Calculated properties

Calculations on HfPdCu [I4mm] with r²SCAN yield a formation energy per atom of -0.54 eV/atom.
Calculations on CsLiReBr6 [P-31c] with r2SCAN+rVV10 yield a formation energy per atom of -1.07 eV/atom.
Calculations on TaTcIrGa [F-43m] with r²SCAN yield a formation energy per atom of -0.61 eV/atom.
With r²SCAN, we obtain for Sc4Ag3Au2 [P-3m1] a formation energy per atom of -0.47 eV/atom.
With r²SCAN, we obtain for Ba3AgNb2O9 [C2/m] a formation energy per atom of -2.78 eV/atom.
Calculations on BaNbF7 [Pa-3] with r²SCAN yield a formation energy per atom of -3.75 eV/atom.
With r²SCAN, we obtain for NiAl2Si2 [Immm] a formation energy per atom of -0.23 eV/atom.
Calculations on Mg2Ag2In [C2/c] with r²SCAN yield a formation energy per atom of -0.16 eV/atom.
With r²SCAN, we obtain for Ta2VMo [Fm-3m] a formation energy per atom of -0.11 eV/atom.
With r2SCAN+rVV10, we obtain for Li4PaNp3Te8 [R-3m] a formation energy per atom of -1.22 eV/atom.
Calculations on Ca2Pt3Ge5 [Cmc2_1] with r²SCAN yield a formation energy per atom of -0.71 eV/atom.
With r2SCAN+rVV10, we obtain for KGaSb4 [Pnma] a formation energy per atom of -0.31 eV/atom.